Computed values

InAl3N4 (Amm2), -0.8% uniaxial strain along [100]
functional: B1WC
calculated bandgap energy: 3.09 eV

orthorhombic RbSc2Cl7 (Cmmm, No. 65), biaxial ε∥ = +1.5%, (001) plane
functional: GW (G₀W₀@HSE06)
calculated bandgap energy: 5.50 eV